Simulation summary

formula; symmetry; system; functional; remark; result
VPd; P4/mmm; -; SevenNet-l3i5 (machine-learned potential); -; "elastic constant C44 75.26 GPa; polycrystalline Poisson's ratio ν (Hill average) 0.384; longitudinal wave speed c_L in a polycrystal 5.302 km/s; polycrystalline shear wave velocity 2.300 km/s; θ_D from the mean sound velocity 319.8 K"
HfNZr2(11-20); R-3m, rhombohedral; 9.6 Å thick; DFT (PBEsol); -; surface formation energy 2.1 J m-2
Ga2N4SnZn; I-4, tetragonal; -; DD-PBE0; -; "computed largest gap near E_F 1.919 eV; computed gap between the highest occupied and lowest unoccupied levels 1.919 eV"
AgP2ScSe6; P-31c, trigonal; 2D form, N = 2 layers; HSE06+D3; -; computed bandgap 2.7 eV
BFe6Ga2; P-62m, hexagonal; -; r2SCAN meta-GGA; -; net spin moment 1.7 Bohr magnetons per atom
GeIn3O6; Cmc21, orthorhombic; -; r2SCAN meta-GGA; -; "unit-cell edge length a 8.677 Å; lattice constant b 10.66 Å; c-axis lattice parameter 5.597 Å"
CuNiO7V2; Cc, monoclinic; -; AM05; doubtful: the run may have ended in a false, metastable or unconverged electronic or spin state; net spin moment 0.2 Bohr magnetons per atom
Ba2CaO6Ta; C2/m, monoclinic; neutral vacant barium site, 30-atom simulation cell; HSE06 hybrid DFT; -; DOS within ~0.4 eV of E_F 0.600 states/eV per atom